First-principles data

r2SCAN with the gap of HSE06, with independent particles gives Sn₂Sb₂Se₅ (space group Pnma) a highest principal refractive index at 1550 nm of 4.51. r2SCAN with the gap of HSE06, with independent particles gives Al₂SiS (space group I4̄2d) a highest principal refractive index at 1550 nm of 3.01. r2SCAN with the gap of HSE06, with independent particles gives Cu₂MgSiTe₄ (space group I4̄2m) a highest principal refractive index at 1550 nm of 3.02. r2SCAN+rVV10 with the gap of HSE06, with independent particles gives In₄Se₃S (space group P6₃mc) a highest principal refractive index at 1550 nm of 2.88.